harmonic transition-state theory on r²SCAN+rVV10//rev-vdW-DF2 run on dissociation of adsorbed CHCHO into adsorbed C2H2 and O on Mo(111) (remark: the same calculation in rev-vdW-DF2 missed its lab check on barriers) finished: log10 of the forward rate constant in s⁻¹ at 200 °C = 6.3, log10 of the forward rate constant in s⁻¹ at 300 °C = 7.4, log10 of the forward rate constant in s⁻¹ at 400 °C = 8.2, base-10 logarithm of the per-site reverse rate constant in s⁻¹ at 300 °C and unit coverages = -5.0
RPBE run on ZrCo3B2 in P6/mmm, #191 (remark: not checked against measurements; the lattice has imaginary phonons at 295 K in one or more functionals) finished: (ρ₀λ)_a, constant mean free path = 23.1 ×10⁻¹⁶ Ω m², ρλ along the c axis at constant λ = 4.80 ×10⁻¹⁶ Ω m², ρλ averaged over directions at constant λ = 10.2 ×10⁻¹⁶ Ω m²
r²SCAN+rVV10 run on a free-standing (001) film of 6 cation layers cut from polar orthorhombic (Pca21) HfO2, polar axis c, 1×2 cell, with 2 × (OH⁻ added on the positive face and H⁺ added on the negative face), doped with 2 Sm for Hf and 1 O vacancy per 52 Å² cell, dopants in the outermost cation layer at the polarization's negative face (remark: not checked against measurements; sensitive to the arrangement of H; the k-mesh can miss a band edge; 4f levels left out) finished: IP of the P+ surface = 6.69 eV, ionisation potential at the negatively polarised face = 5.35 eV, χ (P⁺ surface) = 2.38 eV, electron affinity (negative polarization face) = 1.04 eV, computed VBM–CBM gap (counting any surface states) = 4.31 eV
LDA run on Ca-Ta co-doped wurtzite GaN with 33.3% Ca and 16.7% Ta on the cation sites, stress-free, one quasi-random Ga24Ca16Ta8N48 cell (remark: not checked against measurements) finished: ε11^S (static, ⊥ c) = 13.53, static dielectric constant parallel to c at constant strain, ε∥^S = 15.06
r2SCAN run on Cl substituting on the Cu site at the (211) twin interface in the θ phase CuAl2, substituting for Cu 4.0 Å from the boundary plane, one solute atom per 0.74 nm² (remark: not checked against measurements; the solute relaxes over 1 Å off that site) finished: segregation energy from substitutional solution in the CuAl2 bulk (negative when the solute is bound) = 0.42 eV
r²SCAN-D4//ωB97X-D3(BJ) run on gas-phase ion-pair formation e⁻ + InMe3(CO) → InMe2(CO)⁺ + CH3⁻ + e⁻ (remark: not checked against measurements) finished: thermochemical threshold at 0 K = 8.24 eV
r2SCAN run on self-adatom on bcc W(310), ideal cut (remark: not checked against measurements) finished: Vineyard pre-exponential factor of the jump rate across [001] = 7.3 THz, TS imaginary frequency, magnitude, across [001] = 1.8 THz
r²SCAN+rVV10//rev-vdW-DF2 run on reaction Ta((CH3)3CNH)(NH3)* → Ta((CH3)3CNH2)(NH2)* on N-terminated ε-TaN(10-11) (remark: this method puts whole depositions too far uphill) finished: ΔE of reaction with adsorbates at infinite separation = -0.05 eV
r²SCAN+rVV10 run on OH-terminated α-cristobalite SiO2(101) with 4.9 single Si-OH groups per nm², gain peak (mostly the O-H stretch of OH bonded to Hf and Si) in the infrared difference spectrum (after less before, reacting groups only, field normal to the surface, 20 cm-1 line width) of the step Hf-O-H* + SiCl4 → Hf-O-SiCl3* + HCl (earlier: HfCl4 binds at O-H and loses Cl as HCl, then H2O replaces the grafted group's Cl with OH, releasing HCl (three times)), 1.6 nm² cell (remark: such values missed their lab check in r2SCAN+rVV10; the product may have lower forms) finished: harmonic frequency ω = 3708 cm⁻¹
RPBE + defect scattering theory run on WSi2 (tungsten disilicide) in I4/mmm, #139, Ge_W (remark: not checked against measurements; only the initial slope, as a whole at.% may add far less; may not be converged with the cell's size) finished: average residual resistivity per at.% over crystal directions, dilute limit = 108 μΩ cm per at.%
r2SCAN run on InGaZnO4 quenched into the amorphous state at 270 K ps⁻¹, O atom (bonded to 1 In, 1 Ga and 2 Zn; 3.16 Å from the defect) at interstitial H (charge -1; as H on metal; nearest metals Zn at 1.6 Å, Zn at 2.0 Å, In at 2.7 Å, Ga at 2.8 Å and Zn at 3.1 Å) (remark: such values missed their lab check; a learned potential made the glass; usually not the lowest form at this charge; includes a lasting rearrangement of the glass) finished: C_Q (e²qQ/h) of ¹⁷O = 2.39 MHz, electric field gradient asymmetry parameter = 0.85
HSE06 run on Ge (germanium), Zn_i, net spin 1 μB at charge +1 and 0 μB at charge 0 (remark: such values missed their lab check) finished: 0 K emission peak width (FWHM) for capture of a CBM electron by the +1 charge state = 0.03 eV, emission FWHM at 0 K for hole capture in charge state 0 = 0.04 eV
ωB97M-V/SMD//B3LYP-D4 run on the aqueous cleavage of the Al-N bond of Al(OH)2(H2O)-NHAl(OH)2(H2O) (a cluster model of AlN) by HO2⁻ (keeping its O-O bond), 3 further explicit waters, etchant at 1 mol/L, a path on which the metal first binds the new group (remark: this method missed its lab check; includes the metal's uptake of water; the metal may hold too few waters; forms with a further bridge, which can be much lower, were left out) finished: E_elec(RC) rel. to isolated reactants = -140.5 kJ/mol, electronic energy change from the isolated reactants to the first TS (aluminum–oxygen bond formation and 2 hydrogen transfers) = -80.1 kJ/mol, electronic energy, with respect to the isolated reactants, of the intermediate with the bond unbroken and a new group other than H2O bound to the metal centre = -132.4 kJ/mol, electronic energy of TS2 (Al-N bond cleavage) relative to the separated reactants = -72.0 kJ/mol, electronic energy of the product complex relative to the isolated reactants = -156.7 kJ/mol
r2SCAN run on Ti5Si3 (pentatitanium trisilicide) in P63/mcm, #193, oxygen interstitial migration (remark: not checked against measurements) finished: migration energy Em along [001] excluding zero-point energy = 2.58 eV, zero-point-corrected activation energy for migration in the [001] direction = 2.58 eV
RPBE at r²SCAN's lattice run on Si (silicon), N_Si–F_i complex, charge 0, C1 but nearly Cs symmetry, local vibrational mode: the 2nd highest of 3 finished: harmonic wavenumber for a supercell of 64 lattice sites with single-k-point sampling = 659 cm⁻¹
r²SCAN + Landauer transport run on Al-rich antiphase boundary on (1 1 1) with displacement vector 1/2[1 0 0] in fluorite PtAl2 (remark: this method missed its lab check on pure metals' clean boundaries) finished: specific resistance (resistance × area) = 0.592 fΩ m², mean reflection coefficient for electrons = 35.5 %, Landauer conductance per unit area = 0.5990 ×10¹⁵ S/m²
ωB97M-V/C-PCM//B3LYP-D4 run on formation of SiH3(NH2) and SiF3(OH) from SiF3(NHSiH3) and H2O in aqueous solution, undissociated molecules at 1 mol/L in pure water, no explicit solvent (remark: checked against only a few measurements) finished: Gibbs free energy of reaction at 25 °C = -35.9 kJ/mol
r²SCAN + T-matrix and Boltzmann transport run on AlN (aluminum nitride), Pb_Al, charge -1, no free-carrier scattering, 1e20 defects/cm³, averaged over directions (remark: this method missed its lab check on dopants that give free carriers; the defect's scattering is probably a little low) finished: thermal conductivity (lattice part, 200 K) = 108 W m⁻¹ K⁻¹, thermal conductivity (lattice part, 400 K) = 79.3 W m⁻¹ K⁻¹, thermal conductivity (lattice part, 600 K) = 61.6 W m⁻¹ K⁻¹
rev-vdW-DF2 run on reaction Ni(dmap)2(g) + H2(g) → Ni(s) + 2 CH3CHCHN(CH3)CH3(g) + 2 H2O(g), dmap: 1-dimethylamino-2-propoxide (remark: this method missed its lab check, putting depositions too far uphill) finished: electronic energy change of the reaction, ΔE = 0.17 eV, free energy change of the reaction at 200 °C, 1 bar of each gas = -1.96 eV, free energy change of the reaction at 300 °C, 1 bar of each gas = -2.40 eV, free energy change of the reaction at 400 °C, 1 bar of each gas = -2.83 eV
scalar-relativistic Hartree-Fock run on an isolated pair of neutral Na and Sn atoms, lowest electronic state found, classical scattering by the repulsive part of the potential, by centre-of-mass energy (remark: not checked against measurements) finished: momentum-transport cross section for collisions at 100 eV = 3.65 Å², momentum-transport cross section for collisions at 300 eV = 2.20 Å², momentum-transport cross section for collisions at 1000 eV = 1.07 Å², momentum-transport cross section for collisions at 3000 eV = 0.503 Å²
B3LYP-D4/C-PCM run on transition state in the aqueous cleavage of the Hf-N bond of Hf(OH)3-NHHf(OH)3 (a cluster model of the oxidised surface of a nitride of Hf) by water, 3 further explicit waters, in pure water, hydrolysis; at this point: Hf-N breaks finished: distance between the central Hf and the leaving N = 3.402 angstrom, absolute value of the imaginary frequency = 96 cm⁻¹
ωB97M-V//ωB97X-D3(BJ) run on gaseous FeOCl⁺, quintet, cation of: chlorooxoiron finished: electronic energy at spin multiplicity 7 referenced to multiplicity 5 = 0.36 eV
PBE0-D3(BJ)//ωB97X-D3(BJ) run on gas-phase dissociative ionization e⁻ + SbH2(OMe) → SbH(OMe)⁺ + H + 2 e⁻ (remark: not checked against measurements) finished: thermochemical threshold at 0 K = 10.39 eV
HSE06 run on polar orthorhombic (Pca21) Hf0.5Zr0.5O2 with V on 12.5% of the cation sites and N on 6.25% of the anion sites, stress-free, one quasi-random Hf14Zr14V4O60N4 cell (remark: not checked against measurements; the polar phase is strongly distorted) finished: tr(ε∞)/3 = 4.77
ωB97M-V//ωB97X-D3(BJ) run on gas-phase dissociative ionization e⁻ + WO2(OiPr)2 → WO(OiPr)2 + O⁺ + 2 e⁻ (remark: not checked against measurements) finished: thermochemical threshold at 0 K = 20.58 eV
r2SCAN run on a-In-Ga-Zn-O (In:Ga:Zn = 1:2:1) containing an H_i defect, charge +1, as a hydroxyl whose O is bonded to Ga at 1.90 Å, Ga at 1.95 Å, with the next O 2.51 Å from H (remark: a learned potential made the glass; this method's wavenumbers just missed their lab check) finished: harmonic wavenumber of the O–H stretching mode = 3727 cm⁻¹, length of the O–H bond = 0.967 angstrom, q_Bader(H) = 0.60 e
rev-vdW-DF2 run on an antiparallel bilayer of WSi2N4 on MoSi2N4 midway between AbBcBbA BaAcAaB and AbBcBbA CbBaBbC stacking, sites lettered from the bottom, anions in capitals, strained to a common lattice (remark: not checked against measurements; sensitive to the choice of valence shells) finished: energy relative to AbBcBbA BaAcAaB stacking = 31.80 meV per unit cell, interlayer separation measured between the facing planes of atoms = 3.087 angstrom
transition-state theory on optB88-vdW//r²SCAN+rVV10 (no better than guessing on published processes) run on H-terminated Si(100)-(2×1) (one H per dimer atom) vs. a-SiO2 (4.1 OH/nm²), initial uptake of dimethylbis(methylcyclopentadienyl)hafnium with no inhibitor, precursor at 10 Pa (remark: r2SCAN+rVV10 missed its lab check on sticking probabilities; first steps on ideal surfaces, not a film's selectivity; one patch of a glass that a learned potential made; the slab has a lower form; this approach missed its lab check on selectivity) finished: uptake-rate ratio of hydrogen-passivated silicon to SiO2 at 150 °C (log10 scale) = -10.1, uptake-rate ratio of hydrogen-passivated silicon to SiO2 at 250 °C (log10 scale) = -9.3, uptake-rate ratio of hydrogen-passivated silicon to SiO2 at 350 °C (log10 scale) = -8.3
HISS run on 4H-silicon carbide in P63mc, #186, Si_C, on the quasi-cubic site of C, net spin 1 μB at charge +1 and 0 μB at charge 0 (remark: this method missed its lab check) finished: trap level Et − Ev (1+/0) = 0.45 eV, trap depth Ec − Et (1+/0) = 3.23 eV
harmonic transition-state theory on optB88-vdW//rev-vdW-DF2 run on reaction Ru(EtCp)* → Ru(cyclo[C(CHCH3)CHCHCHCH])* + H* on Ru(10-11) (remark: the same calculation in rev-vdW-DF2 missed its lab check on barriers) finished: log10 of the forward rate constant in s⁻¹ at 200 °C = 6.9, log10 of the forward rate constant in s⁻¹ at 300 °C = 7.9, log10 of the forward rate constant in s⁻¹ at 400 °C = 8.6, base-10 logarithm of the per-site reverse rate constant in s⁻¹ at 300 °C and unit coverages = 4.7
PW6B95-D3(BJ)//ωB97X-D3(BJ) run on HfF4 + HCOOH → Hf(HCOO)F3 + HF (gas-phase protonolysis) (remark: the same calculation in ωB97M-V missed its lab check on activation energies; the saddle lies below the separated products) finished: ΔH‡(298 K) relative to separated reactants on the singlet surface = -13.2 kJ/mol
ωB97X-D3(BJ) run on gaseous GaBr3(CO)⁻, doublet, anion of: tribromo(carbonyl)gallium finished: widest Br–Ga–C angle = 114 degrees